First-principles data

When tetragonal BeZnSb2 (space group P4_2/mmc, #131) is calculated with r2SCAN+rVV10, the volumetric mass density is 4.93 g/cm^3, the E_compound − E_competing phases is 314 meV/atom, the crystal binding energy relative to isolated atoms is 2.52 eV atom⁻¹ and the density of states at the Fermi energy is 0.20 per eV per atom. We ran r²SCAN on cubic Sr2GeTcO6 (space group Fm-3m, #225) and found that its theoretical Eg is 1.0 eV. We ran r2SCAN+rVV10 on trigonal C3HBN (space group P-3m1, #164) and found that its mean atomic volume is 7 Å3/atom. When triclinic Sc3Se5 (space group P-1, #2) is calculated with r2SCAN+rVV10, the theoretical smallest direct gap is 0.91 eV.